Simulation summary

CoSi2 (cobalt disilicide) (space group Fm-3m), randomly distributed substitutional Cl on Co sites, mean over directions with stationary atoms, defect-to-lattice-site ratio 12.1:100, or 36% of the cobalt positions by LDA + Kubo-Greenwood on PBEsol geometries (remark: the true value may be far higher, owing to localization; the lattice partly rebuilt itself on relaxing; a cell changed shape, which a film might not allow; not fully relaxed) => residual electrical resistivity 419 uOhm cm, specific residual resistivity of the defects ρ_0/c 35 μΩ cm per % of sites
amorphous Ru36W54C10, melt-quenched, atoms at rest by LDA + Kubo-Greenwood on PBEsol geometries (remark: the same calculation in r2SCAN missed its lab check on glasses; a learned potential made the glass) => ρ_0 127 uOhm cm
YAl (space group Cmcm), anti-site disordering, degree of long-range order η = 0.75, 1 for perfect order, 0 for a random alloy, no lattice vibrations, isotropic average by LDA + Kubo-Greenwood on PBEsol geometries (remark: not checked against measurements; even the perfect host changes shape in PBEsol, so it may not keep this structure; the lattice partly rebuilt itself on relaxing; a cell changed shape, which a film might not allow) => residual electrical resistivity 177 uOhm cm
amorphous-phase Ti45B30N25, rapidly cooled from the melt, vibrations excluded by LDA + Kubo-Greenwood on PBEsol geometries (remark: the same calculation in r2SCAN missed its lab check on glasses; some light atoms bonded to each other; a learned potential made the glass) => ρ_0 221 uOhm cm
amorphous-phase Ti30Si45O25, rapidly cooled from the melt, vibrations excluded by LDA + Kubo-Greenwood on PBEsol geometries (remark: the same calculation in r2SCAN missed its lab check on glasses; glasses richer in Si come out far too low; its elements have begun to separate, so it may depend on the cell's size; a learned potential made the glass) => ρ_0 248 uOhm cm
RhSi (rhodium silicide) (space group Pnma), random distribution of interstitial carbon, c = 6.0/100 per lattice site, no phonons, direction-averaged by r2SCAN + Kubo-Greenwood on PBEsol geometries (remark: not checked against measurements; the host has few or slow carriers, so it may be off severalfold; the interstitials may not be on their most stable site; a cell changed shape, which a film might not allow) => residual electrical resistivity 230 uOhm cm, specific residual resistivity of the defects ρ_0/c 38 μΩ cm per % of sites
amorphous-phase Ir35Ti65, rapidly cooled from the melt, vibrations excluded by LDA + Kubo-Greenwood on PBEsol geometries (remark: the same calculation in r2SCAN missed its lab check on glasses; a learned potential made the glass) => ρ_0 156 uOhm cm
Ta (tantalum) (space group Im-3m), randomly distributed substitutional Mg on Ta sites, c = 12.0/100 per lattice site, no phonons, direction-averaged by r2SCAN + Kubo-Greenwood on PBEsol geometries => residual electrical resistivity 60.5 uOhm cm, specific residual resistivity of the defects ρ_0/c 5.0 μΩ cm per % of sites
Ru (ruthenium) (space group P63/mmc), randomly distributed substitutional In on Ru sites, c = 12.0/100 per lattice site, no phonons, direction-averaged by r2SCAN + Kubo-Greenwood on PBEsol geometries => residual electrical resistivity 78.8 uOhm cm, specific residual resistivity of the defects ρ_0/c 6.6 μΩ cm per % of sites
Cu (space group Fm-3m), randomly placed Mg atoms on Cu sites, 12.0 per 100 lattice sites, atoms at rest, averaged over directions by PBEsol + Kubo-Greenwood => residual electrical resistivity 6.2 uOhm cm, specific residual resistivity of the defects ρ_0/c 0.52 μΩ cm per % of sites
CuAl2 (copper dialuminide) (space group I4/mcm), randomly distributed substitutional Mo on Al sites, mean over directions with stationary atoms, defect-to-lattice-site ratio 2.9:100, or 4% of the aluminum positions by LDA + Kubo-Greenwood on PBEsol geometries => residual electrical resistivity 49.4 uOhm cm, specific residual resistivity of the defects ρ_0/c 17 μΩ cm per % of sites
amorphous-phase Ta72Al18C10, rapidly cooled from the melt, vibrations excluded by LDA + Kubo-Greenwood on PBEsol geometries (remark: the same calculation in r2SCAN missed its lab check on glasses; a learned potential made the glass) => ρ_0 152 uOhm cm
NiAl (nickel monoaluminide) (space group Pm-3m), randomly distributed substitutional Zn on Al sites, mean over directions with stationary atoms, defect-to-lattice-site ratio 25.0:100, or 50% of the aluminum positions by PBEsol + Kubo-Greenwood => residual electrical resistivity 5.4 uOhm cm, specific residual resistivity of the defects ρ_0/c 0.22 μΩ cm per % of sites
Rh (rhodium) (space group Fm-3m), randomly distributed substitutional Ru on Rh sites, c = 12.0/100 per lattice site, no phonons, direction-averaged by PBEsol + Kubo-Greenwood => residual electrical resistivity 5.0 uOhm cm, specific residual resistivity of the defects ρ_0/c 0.42 μΩ cm per % of sites
amorphous-phase Ta54Ti36N10, rapidly cooled from the melt, vibrations excluded by LDA + Kubo-Greenwood on PBEsol geometries (remark: the same calculation in r2SCAN missed its lab check on glasses; a learned potential made the glass) => ρ_0 135 uOhm cm
Mo (molybdenum) (space group Im-3m), randomly distributed substitutional Mn on Mo sites, c = 3.0/100 per lattice site, FM starting guess, static ions, averaged over current directions, 1/ρ = 1/ρ_↑ + 1/ρ_↓ by LDA + Kubo-Greenwood on PBEsol geometries (remark: the extrapolation to zero broadening is over 20% unsure; spin mixing could raise it severalfold; functionals differ widely on it) => residual electrical resistivity 1.4 uOhm cm, specific residual resistivity of the defects ρ_0/c 0.47 μΩ cm per % of sites